Computed values

Compound, Symmetry, Functional, Volume [Å³ per atom]
CoF₃·2H₂O, #12, r2SCAN+rVV10, 9